Q: What does DFT-r2SCAN give for Cu2InAlSe4 (I-4)?
A: The ρ is 5.27 g/cm3, the decomposition energy (negative if stable) is 4 meV atom⁻¹ and the atomization energy per atom is 3.64 eV atom⁻¹.

Task: estimate the Boltzmann equation in PET-MAD, on a structure that the potential relaxed and DFT didn't result for In2Si2O7 (Fd-3m) (temperature: 300).
Answer: direction-averaged lattice thermal conductivity at 300 K from the phonon BTE with a machine-learning interatomic potential 3.94 W/(m K), lattice thermal conductivity along the most conductive direction at 300 K from the Boltzmann transport equation with a machine-learned potential 3.94 W/(m K), MLIP-BTE phonon thermal conductivity at 300 K, minimised over all directions 3.94 W/(m K), κ_ph anisotropy ratio (max/min, 300 K, MLFF + BTE) 1.00, average lattice thermal conductivity without isotope scattering at 300 K from the Boltzmann transport equation with a machine-learned interatomic potential 3.95 W/(m K) and average phonon linewidth as a percentage of frequency at 300 K from a BTE calculation with a machine learning potential (MLP) 3.24 %

Q: What does DFT-r2SCAN give for tetragonal palladium sulfide?
A: The elastic shear modulus is 36 GPa and the elastic modulus is 98 GPa.

Task: estimate the r²SCAN+rVV10 result for Ca6PdSi2 (P-62m).
Answer: elastic shear modulus 12 GPa and elastic modulus 32 GPa

Task: estimate the Boltzmann equation in PET-MAD, on a structure that the potential relaxed and DFT didn't result for hafnium germanate (#88) (temperature: 300, grain: 20).
Answer: κ_l,avg (grain size 20 nm, 300 K, MLIP-BTE) 4.65 W/(m K)

Q: What does Boltzmann equation in PET-MAD, on a structure that the potential relaxed and DFT didn't give for MgZn4S5 (I-4m2) (temperature: 300, grain: 20)?
A: The κ_l,avg (grain size 20 nm, 300 K, MLIP-BTE) is 3.41 W/(m K).

Q: What does the Boltzmann equation for a metal (on r²SCAN's electron-phonon coupling, with PBEsol's spin-orbit correction) give for Hf2ZrN (Cmmm)?
A: The r2SCAN electron mean free path at 300 K, including any spin-orbit correction is 7.8 nm, the intrinsic (phonon-limited) resistivity ρ_e-ph at T = 300 K (r²SCAN plus SOC correction, if any) is 25.89 μΩ-cm, the 300 K resistivity of 8-nm-wide square nanowires from r2SCAN, corrected for spin-orbit interaction where applicable is 38.1 μΩ-cm, the Drude relaxation time at 300 K (r2SCAN, with any spin-orbit correction) is 14.1 fs, the ratio of the resistivity along the least conductive direction to that along the most conductive is 1.66 and the intrinsic (phonon-limited) resistivity along the easy transport direction at 300 K is 21.91 μΩ-cm.

Task: estimate the DFT-r2SCAN result for CuRhTe2 (P-3m1).
Answer: ρ 8.50 g/cm3, decomposition energy (negative if stable) 109 meV atom⁻¹ and DOS at the Fermi level 0.34 per eV per atom